## InGaZnO4 in the amorphous state, In atom (with a share of the trapped electrons; neighbours O at 2.17, 2.21, 2.25 and 2.27 Å; nearest metal Ga at 2.74 Å; 1.7 Å from the defect) at an O vacancy (charge 0; the missing O was bonded to 1 In, 1 Ga and 2 Zn; nearest metals In at 1.7 Å, Ga at 1.7 Å, Zn at 2.4 Å, Zn at 2.8 Å and In at 3.6 Å)
r2SCAN results
remark: not checked against measurements; a learned potential made the glass; with the core hole its sign may differ
initial-state In 1s binding-energy shift (relative to its element's mean in the defect-free film): 0.37 eV
initial-state In 1s binding-energy shift (relative to the same atom without the defect): 0.23 eV